compound	symmetry	case	functional	remark	result
Co-Cu compound CoCu3	#65	-1.5% biaxial strain in the (001) plane	DFT (PBE)	-	largest on-site spin moment 1.342 μ_B
tungsten dinitride	#194	-2.4% uniaxial strain along [0001]	DFT (PBE)	without LO-TO splitting	highest-frequency Γ mode without LO–TO splitting 1180 cm⁻¹
β-germanium nitride	-	-1.5% biaxial strain in the (0001) plane	DFT (PBE)	-	average electron effective mass 0.24 m₀
Sr3Zr2SnO9	P4/mmm	-	TPSS	-	formation energy -3.0 eV atom⁻¹
WReS3Se	#156	-	PBE+D3(BJ)	-	near-Fermi-level density of states (DOS, window half-width ≈ 0.2 eV) 0.473 states/eV per atom; spin polarization near the Fermi level 16.21 %; largest on-site spin moment 0.428 μ_B
LuSbPNF2	Pm	+2.4% biaxial strain in the (010) plane	DFT (PBE)	-	lattice parameter along the a axis 7.251 Å; cell parameter along the b axis 3.730 Å; cell parameter along the c axis 8.510 Å; density ρ 5.530 g/cm³; mean nearest-neighbour distance 2.167 Å; minimum first-shell distance around Lu 2.018 Å
sodium manganese dioxide	#2	-	PW91	-	average electron effective mass 1.71 m₀
ordered NbS0.25Se1.75	#156	-1% biaxial strain in the (0001) plane	GFN1-xTB (tight binding)	-	near-Fermi-level density of states (DOS, window half-width ≈ 0.4 eV) 1.054 states/eV per atom; strain energy per atom 0.845 meV per atom; half-trace of the in-plane stress tensor (compression negative) -1.102 GPa